First-principles data

tetragonal ZnIr$_2$V (P4/mmm); PBEsol; density of states within about 0.2 eV of the Fermi level 0.750 states/eV per atom; mean Fermi velocity 5.055 10⁵ m/s
Ni6SiGa (P4/mmm); PBEsol; energy of formation -0.42 eV/atom